First-principles data

According to PET-MAD-S 1.6 (machine-learned potential), Sr2RuAuSi2 (P-4m2) (remark: doubtful: it relaxed to a cell whose proportions differ from the given one's by over 8%; without LO-TO splitting) has a highest zone-center phonon of 307 cm-1.